compound  space group  system  theory  result
CuNbF6  #132  (100) face  r2SCAN+rVV10  surface energy 0.3 J/m2
Hf2S3  #12  -  DFT (r2SCAN)  formation energy -1.8 eV/atom
K2Na4Be2O5  #136  -  DFT (r2SCAN)  net magnetic moment 0.0 μB/atom
MgMo2O4  #227  start: r²SCAN  DFT (r2SCAN)  band gap of the r2SCAN run from which G0W0 starts 1.52 eV